First-principles data

ωB97M-V//ωB97X-D3(BJ) predicts that gaseous HfI3 (name: hafnium triiodide) has a Hf 5d character of the vertically ionized orbital of 70 %, a Hf 6s character of the vertically ionized orbital of 22 %, a proportion of the orbital losing an electron on vertical ionization that is not described by the free atoms' occupied shells of 8 % and a √⟨r²⟩ of the orbital emptied upon vertical ionization of 1.5 Å.